Simulation summary

| compound | symmetry | system | functional | distance from the Mo atom to its nearest neighbour, O (charge 0) [Å] | displacement of the Mo atom from the lattice site (charge 0) [Å] |
|---|---|---|---|---|---|
| orthorhombic MgZnO2 | No. 26 | Mo at the Mg position (MoMg), alloy with ordered site occupancies | DD-RSH-CAM | 2.07 | 0.25 |